Calculated properties

In-Ga-O in the amorphous phase (In:Ga at. ratio 2:1), Ga atom (bonded to 5 O; to 4 O without the defect; 3.87 Å from the defect) at interstitial H (charge -1; as H on metal; nearest metals In at 1.8 Å, In at 2.2 Å, Ga at 2.3 Å, In at 2.6 Å and Ga at 3.5 Å) by r2SCAN meta-GGA (remark: such values missed their lab check; a learned potential made the glass; usually not the lowest form at this charge) → quadrupole coupling C_Q of ⁷¹Ga 27.2 MHz, field-gradient asymmetry η 0.69
surface reaction Mo(OH)F$_4$* + H* ⟶ MoF$_4$* + H$_2$O* on the Mo(110) slab by harmonic transition-state theory on r²SCAN+rVV10//rev-vdW-DF2 (remark: the same calculation in rev-vdW-DF2 missed its lab check on barriers; a lower path, on which other bonds change too, may exist) → log10 of the forward rate constant in s⁻¹ (200 °C, per site at unit coverages) -6.7, log10 of the forward rate constant in s⁻¹ (300 °C, per site at unit coverages) -3.1, log10 of the forward rate constant in s⁻¹ (400 °C, per site at unit coverages) -0.6
WO3 in P21/c, interstitial Si, in the growth that favours it most, with chemical potentials relative to the elements of -4.45 eV for Si by r²SCAN with HSE06 band edges + a hydrogenic model with r²SCAN's band mass (remark: a lower state may be missing; not checked against measurements) → formation energy with Fermi level at valence band top (charge +3) -5.46 eV, formation energy with Fermi level at valence band top (charge +2) -2.47 eV, formation energy with Fermi level at valence band top (charge +1) 0.58 eV, formation energy with Fermi level at valence band top (charge 0) 3.68 eV
La-substituted m-phase Hf$_{0.5}$Zr$_{0.5}$O$_2$ (P21/c) with a La cation fraction of 6.25% and a compensating O-vacancy fraction of 1.56%, film constrained in plane to the (001) net of the polar phase, biaxially strained by -3%, own lowest-energy orientation, alloy modeled by one Hf$_{15}$Zr$_{15}$La$_2$O$_{63}$ SQS by r²SCAN+rVV10 (remark: not checked against measurements) → shortest edge of the pseudocubic cell 4.914 Å, middle edge of the pseudocubic cell 5.123 Å, longest edge of the pseudocubic cell 5.396 Å
monoclinic ZrO$_2$(-111), hydroxylated (4.5 bridging OH per nm²), reaction O-H* + Hf(NMe2)4 → O-Hf(NMe2)3* + HNMe2 (Hf(NMe2)4 = tetrakis(dimethylamido)hafnium) at a full inhibitor layer of acetic acid (bound by AcOH + OH* → C2H3O2* + H2O; 4.5 per nm²), less one molecule per cell,, surface cell area 1.33 nm², p = 10 Pa by transition-state theory on ωB97M-V//r²SCAN+rVV10 (remark: not checked against measurements; from a constrained structure, not a true saddle; with estimated vibrations) → log10 of the reverse rate constant in s⁻¹ (250 °C) 8.0, log10 of the reaction probability per collision (250 °C) -0.6
SiH$_2$F* dissociation to SiH$_2$* + F* at the (211) surface of iridium by rev-vdW-DF2 (remark: this method missed its lab check; a pose with a barely broken bond is lower) → activation barrier from the adsorbed reactant 0.84 eV
Si(001) 2×1 surface without co-adsorbates, reaction SiH2* → SiH* + H* (decomposition of an adsorbed fragment; the group's H moves to a surface Si atom that is two bonds from its site) bridging the two atoms of one dimer (Ge and Ge), A = 2.36 nm² per surface cell by r²SCAN+rVV10 → H-Si distance at the transition state (a bond that the reaction forms) 1.70 Å, Si-H distance at the transition state (a bond that the reaction breaks) 1.99 Å, lower bound on the transition state's imaginary frequency 839 cm-1
polar orthorhombic (Pca21) Hf0.5Zr0.5O2 with Ti on 6.25% of the cation sites, (111) film at -2% biaxial strain, one quasi-random Hf15Zr15Ti2O64 cell, uniform polarization reversal through the tetragonal structure by DFT (PBEsol) (remark: not checked against measurements) → switching barrier 44.7 meV per formula unit, energy of the reversed state relative to the start, with the dopants left in place -0.5 meV per formula unit, spontaneous polarization (half the charge switched along c) 58.8 μC/cm²
formation of [WO$_2$(H$_3$SiO$_4$)(OH)(H$_2$O)$_2$] and H$_2$O from [WO$_2$(OH)$_2$(H$_2$O)$_2$] and H$_4$SiO$_4$ in aqueous solution, ligand, in any protonation state: silicate by ωB97M-V/SMD//B3LYP-D4 with no outer waters (remark: not checked against measurements, and ωB97M-V/SMD's mean absolute error on binding constants is 8.1 log units) → log10 of the equilibrium constant at 25 °C 1.7, standard Gibbs energy of reaction at 25 °C -9.8 kJ/mol
the gas-phase ion-pair formation e⁻ + InCl2(NH3) → InCl2⁻ + NH3⁺ + e⁻ by ωB97M-V//ωB97X-D3(BJ) (remark: not checked against measurements) → thermochemical threshold energy at 0 K 7.71 eV
amorphous SiO$_2$ surface with an OH density of 4.1 nm⁻², etch step (*O)SiF3 + H2O(g) → *OH + SiF3(OH)(g) (H2O breaking the last Si-O back bond; once the site has reacted with 2 HF), site with one Si atom initially bonded to three F (1.56, 1.57, 1.57 Å) and one O (1.60 Å), 1.45 nm² surface cell by transition-state theory on ωB97M-V//r²SCAN+rVV10 (remark: r2SCAN+rVV10 missed its lab check on barriers; one patch of a glass that a learned potential made; one site of one small amorphous model; the surface is metastable, as it has a lower form) → log10 of the rate of crossing the barrier in s⁻¹ (from the gas at 1 Torr, per free site, 25 °C) -11.0, log10 of the rate of crossing the barrier in s⁻¹ (from the gas at 1 Torr, per free site, 250 °C) -5.9, log10 of the rate of crossing the barrier in s⁻¹ (from the gas at 1 Torr, per free site, 600 °C) -3.0, log10 of the rate constant of crossing the barrier in s⁻¹ (from the adsorbed state, 25 °C) -6.0, log10 of the rate constant of crossing the barrier in s⁻¹ (from the adsorbed state, 250 °C) 2.1, log10 of the rate constant of crossing the barrier in s⁻¹ (from the adsorbed state, 600 °C) 6.4
isolated system of two neutral yttrium atoms, lowest-lying electronic state obtained by scalar-relativistic r²SCAN → energy of the next electron configuration found above the lowest (0.3 Å apart) 0.33 eV, energy of the next electron configuration found above the lowest (0.45 Å apart) 1 eV, energy of the next electron configuration found above the lowest (0.5 Å apart) 0.52 eV, energy of the next electron configuration found above the lowest (0.6 Å apart) 0.63 eV, energy of the next electron configuration found above the lowest (0.7 Å apart) 0.54 eV, energy of the next electron configuration found above the lowest (0.8 Å apart) 0.01 eV
Cp adsorbates on Al$_3$Ta(110) with Al termination, in-plane cell area 1.4 nm² by rev-vdW-DF2 → work function (2.9 per nm²) 4.30 eV, mean Bader charge per adsorbate (2.9 per nm²) -0.75 e, work function (3.6 per nm²) 4.23 eV, mean Bader charge per adsorbate (3.6 per nm²) -0.75 e, work function (4.3 per nm²) 4.17 eV, mean Bader charge per adsorbate (4.3 per nm²) -0.80 e
bond cleavage in CH$_2$CH* yielding CH$_2$C* + H* on ε-TaN(10-11) terminated by N atoms by rev-vdW-DF2 → C-H distance in the transition state (breaking bond) 1.82 Å, magnitude of the transition state's imaginary frequency (rigid slab) 558 cm-1, net Bader charge on the adsorbate in the transition state -1.24 e, zero-point correction to the forward barrier -0.13 eV
wurtzite AlN containing 16.7 at.% indium relative to total cations, no applied stress, one SQS realization with cell contents Al$_{40}$In$_8$N$_{48}$ by DFT-LDA (remark: the same calculation in r2SCAN+rVV10 missed its lab check) → electromechanical coupling kt² 6.2 %
interstitial H in amorphous In-Ga-Zn oxide (In:Ga:Zn = 3:1:1), 168-atom sample no. 2 by HISS (remark: a learned potential made the glass; the activation energy is too high, to judge by measurements; the highest saddle's energy is only estimated) → long-range migration barrier from the deepest site (charge +1) 1.57 eV
Cu_W in a-WSi$_2$, site-averaged by PBEsol on r²SCAN geometries (remark: not checked against measurements; a learned potential made the glass; some hops differ from the host atom's; sites were chosen for an easy hop of the host's atom) → binding energy to a neighbouring W vacancy (positive if they attract) 0.23 eV, activation energy of the vacancy hop relative to W's own (barrier difference less binding) -1.57 eV
CH2C(CH2)CHO adsorbed on Ru(10-11) by rev-vdW-DF2 (remark: this method missed its lab check) → formation energy (against CH4(g), H2O(g) and H2(g)) 2.48 eV
monoclinic HfO$_2$, Br at an interstitial site ($\mathrm{Br_{i}}$), in the lowest-lying minimum on its diffusion path by r2SCAN meta-GGA (remark: a rival form or path lies close; not checked against measurements) → relaxation volume (charge +1, Fermi level at the valence band top) 24.1 Å³, relaxation volume (charge +1, Fermi level at the conduction band bottom) 25.0 Å³
formation of [VO(H$_3$SiO$_4$)(OH)$_2$] and H$_2$O from [VO(OH)$_3$] and H$_4$SiO$_4$ in aqueous solution, ligand, in any protonation state: silicate by ωB97M-V/SMD//B3LYP-D4 with no outer waters (remark: not checked against measurements, and ωB97M-V/SMD's mean absolute error on binding constants is 8.1 log units) → log10 of the equilibrium constant at 25 °C -0.1, standard Gibbs energy of reaction at 25 °C 0.8 kJ/mol
C at the Σ9 (114)[1-10] symmetric tilt grain boundary in fcc Rh, one solute atom per 1.23 nm² by DFT (PBEsol) (remark: only its sign in r2SCAN was checked against measurements; the fracture surfaces are metastable) → Rice-Wang change in the work of separation per solute atom (negative if embrittling) (solute at its most stable site on either fracture surface) -0.84 eV
GaN, substitutional Sc on the Ga site adjacent to H at an interstitial site ($\mathrm{Sc_{Ga}}$–$\mathrm{H_{i}}$), charge +1, Cs symmetry, local vibrational mode: the highest of 5, mainly a stretch of N-H by r2SCAN meta-GGA → isotope shift of the harmonic wavenumber (D in place of the defect's H) -900.2 cm-1, harmonic H/D wavenumber ratio (D in place of the defect's H) 1.369, isotope shift of the harmonic wavenumber (¹⁵N in place of ¹⁴N at an N 1.02 Å from the defect's H) -7.2 cm-1
an antiparallel bilayer of ZrSe2 on GaSe in AbbA AcB stacking, sites lettered from the bottom, anions in capitals, strained to a common lattice by optB86b-vdW (remark: not checked against measurements) → electrostatic potential step (vacuum above minus below) -171.8 mV
pair of neutral H and Ba atoms in vacuum, lowest state found, impact parameter b = 0, vs. E$_{cm}$ by scalar-relativistic CCSD(T) (remark: not checked against measurements) → distance of closest approach (at 3000 eV) 0.115 Å